r2SCAN+rVV10 predicts that the reaction Sc-O + H2O → Sc-OH + H-O of one molecule with one Sc-O bond in non-crystalline Sc2O3 (at one 2.04 Å bond picked as typical, with the attacked Sc bonded to 5 O, and the leaving O to 4 Sc at angles of 88°, 89° and 134° to the bond, before the molecule comes) (remark: a learned potential made the glass) has a net atomic charge on the attacked Sc (Bader) of 2.00 e and a Bader charge on the leaving O atom of -1.42 e.